First-principles data

Calculations on CsMg4PAs2 (P4/mmm) (-2% biaxial strain in the (100) plane) with vdW-DF3-opt1 yield a lowest Γ-point phonon frequency excluding acoustic modes (imaginary reported as negative) of 54.34 cm-1.
With r2SCAN+rVV10, we obtain for Nb$_3$Mn (#65) a DOS near E$_F$ (about ±0.2 eV) of 0.940 states/eV per atom and an average band velocity magnitude at E$_F$ of 4.170 10⁵ m/s.
With PBEsol, we obtain for strontium silver nitride (Sr6AgN) (C2/m) a DOS near E$_F$ (about ±0.2 eV) of 0.797 states/eV per atom, a Hill-averaged shear modulus G$_H$ of 9.80 GPa, a polycrystalline Young's modulus (Hill) of 25.00 GPa, a Poisson's ratio from the Hill-averaged bulk and shear moduli of 0.275, a polycrystalline longitudinal elastic wave velocity v$_l$ of 2.997 km s⁻¹ and a speed of sound (shear waves, polycrystal) of 1.670 km s⁻¹.
Calculations on MgScMoO4 (Imma) with PBEsol yield a DOS near E$_F$ (about ±0.4 eV) of 0.373 states/eV per atom, a Hill-averaged shear modulus G$_H$ of 59.29 GPa, a polycrystalline Young's modulus (Hill) of 160.3 GPa, a Poisson's ratio from the Hill-averaged bulk and shear moduli of 0.352, a polycrystalline longitudinal elastic wave velocity v$_l$ of 7.334 km s⁻¹ and a speed of sound (shear waves, polycrystal) of 3.505 km s⁻¹.